DFT results

TaW3 (Immm) / DFT-r2SCAN / cell parameter a: 3.194 angstrom / lattice parameter b: 4.517 angstrom / c: 9.051 angstrom / ρ: 18.63 g/cc / mean nearest-neighbour distance: 2.750 angstrom / shortest interatomic distance d_min: 2.744 angstrom
yttrium silver zirconium sulfide YAgZrS4 (Imma) / DFT-HSE06 / cell parameter a: 7.608 angstrom / lattice parameter b: 7.905 angstrom / c: 11.03 angstrom / ρ: 4.167 g/cc / mean nearest-neighbour distance: 2.581 angstrom / average distance from Zr to its 6 nearest neighbors: 2.577 angstrom